Computed values

Compound	Symmetry	System	Functional	Remark	Result
HgMg₂ZnSeTe₃	No. 38	-	r2SCAN	-	a-axis lattice constant 4.441 Å; length of lattice vector b 8.960 Å; c-axis lattice parameter 12.48 Å; density 5.194 g cm⁻³; mean nearest-neighbour distance 2.669 Å
YMoO3	Pnma	-1.2% uniaxial strain along [001]	HSE06	not the ground state	a-axis lattice constant 5.795 Å; length of lattice vector b 7.865 Å; c-axis lattice parameter 5.331 Å; density 6.366 g cm⁻³; mean nearest-neighbour distance 2.125 Å; shortest Y nearest-neighbour distance 2.222 Å
WSi	No. 198	-	r2SCAN	-	a-axis lattice constant 4.860 Å; density 12.26 g cm⁻³; mean nearest-neighbour distance 2.432 Å
InGaAl₂N₄	No. 12	at 12 gigapascals	HSE06	-	a-axis lattice constant 9.837 Å; length of lattice vector b 2.948 Å; c-axis lattice parameter 5.136 Å; density 6.670 g cm⁻³; mean nearest-neighbour distance 2.024 Å; shortest N nearest-neighbour distance 1.982 Å
K₂TlI₃	No. 71	-	r2SCAN	-	a-axis lattice constant 5.004 Å; length of lattice vector b 7.073 Å; c-axis lattice parameter 15.05 Å; density 4.135 g cm⁻³; mean nearest-neighbour distance 3.536 Å; average distance from K to its 6 nearest neighbors 3.540 Å
ZrSnS2Te2	P3m1	-	r2SCAN+D3(BJ)	-	a-axis lattice constant 3.867 Å; c-axis lattice parameter 12.66 Å; density 5.362 g cm⁻³; mean nearest-neighbour distance 2.699 Å
SnTiO3	P21/m	-2.4% biaxial strain in the (010) plane	r2SCAN+rVV10	-	a-axis lattice constant 6.003 Å; length of lattice vector b 3.701 Å; c-axis lattice parameter 6.539 Å; density 5.266 g cm⁻³; mean nearest-neighbour distance 1.886 Å; shortest Sn nearest-neighbour distance 2.097 Å
MoSi₂C₃	No. 186	-	r2SCAN	-	a-axis lattice constant 3.097 Å; c-axis lattice parameter 16.15 Å; density 4.659 g cm⁻³; mean nearest-neighbour distance 1.909 Å